Simulation summary

Calculations on strontium zinc arsenide (SrZn2As2) [P-3m1, trigonal] with r2SCAN yield a net moment of 0.00 μB per atom.
Calculations on zirconium ruthenium telluride (Zr6RuTe2) [P-62m, hexagonal] with r2SCAN yield a net moment of 0.00 μB per atom.
Calculations on L10 TaIr with PBE yield a net moment of 0.00 μB per atom.
Calculations on lithium nitride (LiN) [Pmmm, orthorhombic] with r2SCAN yield a net moment of 0.00 μB per atom.
With r2SCAN, we obtain for barium titanium oxide (Ba3Ti2O7) [Fmm2, orthorhombic] a net moment of 0.00 μB per atom.
Calculations on Pb3Sb2Se5Br2 [P-3m1, trigonal] with HSE06+D3 yield a net moment of 0.00 μB per atom.
With r2SCAN, we obtain for the Sr-Cd-Zn compound Sr2Cd2Zn [Immm, orthorhombic] a net moment of 0.00 μB per atom.
Calculations on K2TiO2S [C2/c, monoclinic] with HSE06 yield a net moment of 0.00 μB per atom.
Calculations on KGe2As2 [R-3m, rhombohedral] with r2SCAN+rVV10 yield a net moment of 0.00 μB per atom.
With PBEsol, we obtain for scandium rhodium hydride (Sc2RhH3) [Immm, orthorhombic] a net moment of 0.00 μB per atom.
Calculations on lithium copper zirconium sulfide (LiCuZrS3) [Cmc21, orthorhombic] with r2SCAN yield a net moment of 0.00 μB per atom.
Calculations on barium mercury telluride (BaHg5Te) [P4/nmm, tetragonal] with r2SCAN+rVV10 yield a net moment of 0.00 μB per atom.
Calculations on Tm2Ir5B4 [Fmmm] with r2SCAN (remark: 4f moments left out) yield a net moment of 0.00 μB per atom.
With r2SCAN, we obtain for magnesium osmium silicide (Mg2Os3Si) [P63/mmc, hexagonal] a net moment of 0.00 μB per atom.
With r2SCAN, we obtain for potassium platinum hydride (K4PtH6) [R-3m, rhombohedral] a net moment of 0.00 μB per atom.
Calculations on ScTe2O5Cl [P-1, triclinic] with r2SCAN+rVV10 yield a net moment of 0.00 μB per atom.
Calculations on the Zr-Pd-Bi compound ZrPdBi [F-43m, cubic] with PBEsol yield a net moment of 0.00 μB per atom.
Calculations on palladium thallium indium sulfide (Pd3TlInS2) [R-3m, rhombohedral] with r2SCAN yield a net moment of 0.00 μB per atom.
With HSE06, we obtain for actinium zinc nitride (AcZn3N3) [R-3c, rhombohedral] a net moment of 0.00 μB per atom.
With optB86b-vdW, we obtain for TeI [Cm, monoclinic] a net moment of 0.00 μB per atom.
Calculations on K3CdAsTe [Pmc21, orthorhombic] with r2SCAN yield a net moment of 0.00 μB per atom.
Calculations on ErOI [P4/nmm, tetragonal] with r2SCAN+rVV10 (remark: 4f moments left out) yield a net moment of 0.00 μB per atom.
With r2SCAN, we obtain for lithium copper niobium sulfide (Li7Cu2Nb3S12) [P-42m, tetragonal] a net moment of 0.00 μB per atom.
Calculations on hafnium beryllium hydride (HfBe2H) [P-6m2, hexagonal] with rev-vdW-DF2 yield a net moment of 0.00 μB per atom.
Calculations on the Li-Ca-In compound Li2CaIn [Fm-3m, cubic] with r2SCAN+rVV10 yield a net moment of 0.00 μB per atom.
Calculations on Li2GeTe3 [Cmc21, orthorhombic] with HSE06 yield a net moment of 0.00 μB per atom.
With r2SCAN+rVV10, we obtain for Pb2SI2 [R-3m] a net moment of 0.00 μB per atom.
Calculations on La2(SO4)3 [C2/c, monoclinic] with r2SCAN yield a net moment of 0.00 μB per atom.
Calculations on the Sr-La-Au compound SrLaAu4 [Imm2, orthorhombic] with r2SCAN yield a net moment of 0.00 μB per atom.
Calculations on potassium selenide (K2Se3) [Cmc21, orthorhombic] with r2SCAN+rVV10 yield a net moment of 0.00 μB per atom.
With r2SCAN, we obtain for BaZnTiO4 [Cc] a net moment of 0.00 μB per atom.
Calculations on trigonal Cs3Bi2Br9 with HSE06+D3 yield a net moment of 0.00 μB per atom.